According to r2SCAN meta-GGA, Hg substituting for Al (site 1 of 5) in TiAl3 in I4/mmm (8.33% Hg) has a lattice constant a of 3.865 Å, a c-axis length of 34.10 Å, a mean dopant–neighbour distance over the 12 closest atoms of 2.848 Å and a volume change per atom of 2.097 %. According to r²SCAN+D3(BJ)-ATM, a P substitutional on Te (PTe) in Hf5Te4 in No. 87 (1 in 12) has an energy of substitution of -0.49 eV. According to HSE06 hybrid DFT, a Li substitutional on Ga (LiGa) in Pd4Ga3Ge in No. 146 (1 in 12) (remark: doubtful: it includes the strain energy of another functional's geometry) has an energy of substitution of -0.43 eV. According to TM, a Mn substitutional on Ir (MnIr) in CeIrIn5 in No. 123 (1 in 4) (remark: doubtful) has a total spin moment ms of the cell of 6.138 μB. According to DFT-LDA, an Ag7Cu2(100) slab in No. 12 (13.0 Å film) has a WF of 4.58 eV. At the HSE12s level, a ZnMoF6(11-20) slab in No. 148 (13.0 Å film) (remark: doubtful: it includes the strain energy of another functional's geometry) shows an E_surf of 0.60 J/m². According to DFT (PBEsol), strontium hafnate in No. 63 has a lattice constant a of 8.093 Å, a b lattice parameter of 8.193 Å and a c-axis length of 8.151 Å. According to r2SCAN meta-GGA, the (110) surface of Au5Ag4Ge in P4/mmm (8.2 Å film) has a WF of 4.61 eV.